Simulation summary

PET-MAD-S 1.6 (machine-learned potential) gives sulfur-site iodine in tetragonal Li₂Mg₃As₂S in P4/mmm (1 of 4 replaced) a substitution energy of 2.01 eV.
LAK predicts that N substituting for O in MnO in R-3m (1 in 14) (remark: doubtful: it includes the strain energy of another functional's geometry) has a substitution energy of 3.94 eV.
revPBE predicts that nitrogen-site silicon in rhombohedral Al₂NP in R3̄m (1 of 7 replaced) (remark: doubtful: it includes the strain energy of another functional's geometry) has a substitution energy of 1.50 eV.
GGA-PBEsol predicts that Mg substituting for Ga in Cd2GaTaP4 in Pmm2 (1 in 4) has a substitution energy of 0.30 eV.